Formula	Space group	Method	Computed band-gap energy [eV]
(H3O)2SnCl6·8H2O	P2_1/c, #14	HSE06	4.7
Al2AuRu	P4/mmm, #123	r²SCAN	0.0